Calculated properties

| Crystal | Space group | Theory | γ_surf [J m⁻²] |
|---|---|---|---|
| (213)-oriented Cu₄MnTe₄ surface | I-42m, tetragonal | DFT-r2SCAN | 0.4 |
| (131)-oriented Sc₃Hf₃N₅ surface | Cm, monoclinic | DFT-r2SCAN | 1.6 |